Simulation summary

Task: estimate the r2SCAN result for Mg2Am3Sb3O14 (space group #166).
Answer: electrons per atom (filled shells, Am 6d) 1.1, band centre from the valence band top (filled shells, Am 6d) -4.92 eV, electrons per atom (filled shells, Am 5f) 6.2, band centre from the valence band top (filled shells, Am 5f) -0.95 eV, electrons per atom (filled shells, Sb 5s) 0.7 and band centre from the valence band top (filled shells, Sb 5s) -10.27 eV

Q: What does r2SCAN give for Au4Sn3Bi (space group #65)?
A: The electrons per atom (filled shells, Au 5d) is 9.6, the band centre from the Fermi level (filled shells, Au 5d) is -4.81 eV, the electrons per atom (filled shells, Sn 5s) is 1.7, the band centre from the Fermi level (filled shells, Sn 5s) is -7.00 eV, the electrons per atom (filled shells, Sn 5p) is 2.5 and the band centre from the Fermi level (filled shells, Sn 5p) is -3.40 eV.

Q: What does r2SCAN give for Zr2NbCu (space group #123)?
A: The electrons per atom (filled shells, Zr 4d) is 3.1, the band centre from the Fermi level (filled shells, Zr 4d) is -1.59 eV, the electrons per atom (filled shells, Nb 4d) is 4.4, the band centre from the Fermi level (filled shells, Nb 4d) is -1.31 eV, the electrons per atom (filled shells, Cu 3d) is 9.7 and the band centre from the Fermi level (filled shells, Cu 3d) is -3.30 eV.

Task: estimate the r2SCAN result for Gd2CuGa3 (space group #156).
Answer: electrons per atom (filled shells, Ga 4s) 1.1, band centre from the Fermi level (filled shells, Ga 4s) -6.73 eV, electrons per atom (filled shells, Ga 4p) 2.3 and band centre from the Fermi level (filled shells, Ga 4p) -2.57 eV

Task: estimate the r2SCAN result for Hf5Ru6Sb (space group Immm).
Answer: electrons per atom (filled shells, Hf 5d) 2.8, band centre from the Fermi level (filled shells, Hf 5d) -3.54 eV, electrons per atom (filled shells, Ru 4d) 7.4, band centre from the Fermi level (filled shells, Ru 4d) -3.26 eV, electrons per atom (filled shells, Sb 5s) 1.4 and band centre from the Fermi level (filled shells, Sb 5s) -11.70 eV

Task: estimate the r2SCAN+rVV10 result for Pt2PoSe3 (space group #12).
Answer: electrons per atom (filled shells, Pt 5d) 8.5, band centre from the Fermi level (filled shells, Pt 5d) -4.23 eV, electrons per atom (filled shells, Po 6p) 3.9, band centre from the Fermi level (filled shells, Po 6p) -3.51 eV, electrons per atom (filled shells, Se 4p) 4.3 and band centre from the Fermi level (filled shells, Se 4p) -3.67 eV

Q: What does r2SCAN give for Y6Zn2Bi (space group #71)?
A: The electrons per atom (filled shells, Bi 6p) is 3.8 and the band centre from the Fermi level (filled shells, Bi 6p) is -3.16 eV.

Q: What does r2SCAN+U give for LiCu2BP2O8(OH)2 (space group #15)?
A: The electrons per atom (filled shells, P 3p) is 1.1, the band centre from the valence band top (filled shells, P 3p) is -5.47 eV, the electrons per atom (filled shells, O 2p) is 5.1 and the band centre from the valence band top (filled shells, O 2p) is -3.37 eV.